Formula & Space group & Method & Result \\
\hline
Zn₁₅Ag₂Ca₂ & R-3m, #166 & r2SCAN & field gradient Vzz (Ca) -0.05 ×10²¹ V/m²; field gradient's asymmetry (Ca) 0.00; quadrupole coupling size (Ca) 0.047 MHz; highest NQR line (Ca) 0.010 MHz; field gradient Vzz (Ag) 5.76 ×10²¹ V/m²; field gradient's asymmetry (Ag) 0.00 \\
KZn₃C₄O₁₂ & R32, #155 & r2SCAN & magnetic moment 0.05 μB per atom \\
Sr2CaWO6 & Pmmn & r2SCAN & electron density of states mass 2.7 m_e; effective density of conduction states at 300 K 1.1e+20 per cm³; distance to the next conduction band 0.00 eV; hole mass 2.2 m_e; hole density of states mass 5.3 m_e; effective density of valence states at 300 K 3.1e+20 per cm³ \\
Cs2ZrAg2Po4 & C222 & HSE06 & theoretical band gap 1.68 eV \\
Bi₂Sr₂O₂S₃ & C2/m, #12 & r2SCAN & distance to the next valence band 1.25 eV \\
Cu3NiO(PO4)2 & P21/c & r2SCAN+U & largest spin moment within a sphere 1.73 μB; mean spin splitting in the top 1 eV of filled states 0.013 eV; mean spin splitting in the bottom 1 eV of empty states 0.002 eV; best other order less best altermagnet 0.6 meV per magnetic atom \\
NpCaSr₂O₆ & P2₁/c, #14 & r2SCAN & site moments (Np) 1.01 μB \\
Rb₃SiS₃ & C2/m, #12 & r2SCAN+rVV10 & electron density of states mass 0.91 m_e; effective density of conduction states at 300 K 2.2e+19 per cm³; distance to the next conduction band 0.83 eV; hole mass 2.0 m_e; hole density of states mass 3.2 m_e; effective density of valence states at 300 K 1.4e+20 per cm³ \\
CoFe₅P₆O₂₄ & R3, #146 & r2SCAN+U & formation energy -2.11 eV per atom \\
NiCo₂ScB & P4/mmm, #123 & r2SCAN & absorption of a small sphere in water (400 to 700 nm) 15 μm²/μm³; absorption of a small sphere in water (700 to 1350 nm) 3.9 μm²/μm³ \\
Rh3CuGa4 & I4/mmm & r2SCAN & shear modulus 62.7 GPa; Young's modulus 168 GPa; Poisson ratio 0.34; density 9.94 g/cm³; hydrostatic bulk modulus 175 GPa; universal anisotropy index 0.77 \\
BiPt₄Pd₄ & I4/mmm, #139 & r2SCAN & interband ε2 (0.5 eV) 115; interband ε2 (0.75 eV) 81; interband ε2 (1 eV) 57; interband ε2 (1.25 eV) 46; interband ε2 (1.5 eV) 38; interband ε2 (2 eV) 24 \\
InPtMgCa & Cmc2₁, #36 & r2SCAN & width of hyperbolic range 0.00 eV; mean interband ε2 from 800 to 2500 nm 37 \\
Zr6AuSn & Pm-3 & r2SCAN & formation energy -0.41 eV per atom \\
Mn₆TiSi₆ & P6/mmm, #191 & r2SCAN & magnetic moment 0.00 μB per atom \\
Ti₄Tl₂O₉ & C2/m, #12 & r2SCAN & mean Bader basin volume (Tl) 28.2 Å³; mean Bader basin volume (Ti) 7.1 Å³; mean Bader basin volume (O) 13.9 Å³ \\
AcOBr (actinium oxybromide) & P4/nmm, #129 & HSE06 & theoretical least direct gap 5.46 eV; theoretical band gap with spin-orbit coupling 5.24 eV; theoretical least direct gap with spin-orbit coupling 5.24 eV \\
KCaFeBr5 & C2/c & r2SCAN+U+rVV10 & electron density of states mass 17 m_e; effective density of conduction states at 300 K 1.8e+21 per cm³; distance to the next conduction band of its spin 0.00 eV; hole mass 28 m_e; hole density of states mass 12 m_e; effective density of valence states at 300 K 1e+21 per cm³ \\
Li2SrThSe4 & P2/m & HSE06 & theoretical least direct gap 2.35 eV; theoretical band gap with spin-orbit coupling 2.30 eV; theoretical least direct gap with spin-orbit coupling 2.30 eV \\
Ga₂Sr₃As₄ & C2/c, #15 & r2SCAN+rVV10 shifted to the HSE06 gap & refractive index at long wavelengths 3.04; electronic permittivity 9.24; refractive index at 589 nm 3.70; birefringence at long wavelengths 0.193; birefringence at 589 nm 0.268; onset of direct absorption at 1 per μm 1.89 eV \\
InAgTi₄ & Cmmm, #65 & r2SCAN & absorption of a small sphere in water (400 to 700 nm) 14 μm²/μm³; absorption of a small sphere in water (700 to 1350 nm) 3.9 μm²/μm³ \\
Zr₄AmGd₃O₁₄ & R-3m, #166 & r2SCAN & nearest neighbours (Zr–O) 2.09 Å; nearest neighbours (Gd–O) 2.28 Å; nearest neighbours (Am–O) 2.33 Å \\
BaPd3S4 & Pm-3n & r2SCAN & plasma frequency 1.18 eV; rms Fermi velocity 2.87 ×10⁵ m/s; resistivity times mean free path 110 ×10⁻¹⁶ Ω m² \\
TaNb4In & C2/m & r2SCAN & states at Fermi level with spin-orbit coupling 0.93 per eV per atom \\